First-principles data

Compound	Symmetry	System	Method	Result
double perovskite Ba2NiMoO6	-	temperature: 300, mass of: Ba, mass: 87.6	Boltzmann equation in the hybrid HSE06, with Ba's mass set to 87.6	average fractional linewidth Γ/ω at T = 300 K from the HSE06 phonon BTE with a fictitious mass for one atomic species 1.43 %; wave-like tunneling fraction of κL at 300 K from the HSE06 Boltzmann transport equation with one element's atomic mass altered 3.92 %; Γ_4ph/Γ_total of heat-carrying modes (300 K, BTE, HSE06, modified mass for one element) 9.8 %; Λ50% of κL accumulation (300 K, BTE, HSE06, one element's mass changed) 23.2 nm
HoNiSb2	P4/nmm, no. 129	-	DFT-r2SCAN	formation energy -0.74 eV/atom
Cu6FeO8	Fm-3m, no. 225	-	r2SCAN+U	density ρ 5.05 g/cc; energy above the convex hull of competing phases 80 meV/atom; DOS at the Fermi level 0.01 per eV per atom
LuMnSi	Pnma, no. 62	-	r2SCAN+rVV10	formation energy -0.67 eV/atom
Ag2GaTe3	Imm2, no. 44	temperature: 300	Boltzmann equation in r2SCAN+rVV10	mode-averaged phonon linewidth normalized by frequency at 300 K in r2SCAN with van der Waals corrections 4.1 %; off-diagonal fraction κOD/κL at 300 K (BTE, r2SCAN) 5.35 %
wurtzite magnesium selenide	P6_3mc, no. 186	-	AMSET without the carriers' screening of phonons (r2SCAN's bands fitted to HSE06's, with spin-orbit coupling)	p-type carrier mobility at 900 K computed with AMSET 2 cm²/Vs; maximum p-type power factor at 900 K from AMSET 6.7 μW/(cm K²); AMSET-predicted Seebeck coefficient α at nh = 10¹⁹ cm⁻³ and T = 900 K 532 uV/K; peak p-type ZT at 900 K with an assumed lattice thermal conductivity 0.44; hole mobility μh at 900 K along the second-highest-mobility axis (AMSET) 2 cm²/Vs; Fröhlich scattering rate for holes in the pristine material at 900 K 433.1 per ps
CdAl4As4S	R3m	-	HSE06, on the structure from r2SCAN	HSE06 electronic dielectric constant 7.55
Cu2SnTe2Se	Imm2	-	r2SCAN+rVV10	density ρ 6.07 g/cc; energy above the convex hull of competing phases 27 meV/atom; E_coh per atom 3.44 eV/atom; DOS at the Fermi level 0.15 per eV per atom
MnPtAl	P6_3/mmc, no. 194	(11-20) slab	DFT-r2SCAN	surface energy per unit area 1.77 J/m^2
RbMnTe2	I-4m2, no. 119	-	DFT-r2SCAN	shear modulus 10 GPa; Young's modulus (Y) 26 GPa
Sr2Co(SO3)3	P-1, no. 2	-	r2SCAN+U	site magnetic moment (max.) 2.59 μ_B; magnetic polarization J 0.00 T; ferromagnetic stabilization energy relative to the lowest competing magnetic order -1 meV per magnetic atom
BeHgGe2P4	I-4, no. 82	-	DFT-r2SCAN	incompressibility 83 GPa